First-principles data

According to r²SCAN with hybrid band edges, the a-Ta0.7B0.3O2.2/4H-SiC interface (remark: a learned potential made the glass) has a hole barrier of 2.321 eV. According to r²SCAN with hybrid band edges, amorphous La2Sr2O5 on 4H-SiC (remark: a learned potential made the glass) has a hole barrier of 1.511 eV. At the r²SCAN with hybrid band edges level, the a-Si0.6Be0.4O1.6/4H-SiC interface (remark: a learned potential made the glass) shows a hole barrier of 3.64 eV. According to r²SCAN with hybrid band edges, the a-Sm0.9Al0.1O1.5/gallium nitride interface (remark: a learned potential made the glass; 4f levels left out) has a hole barrier of 0.838 eV.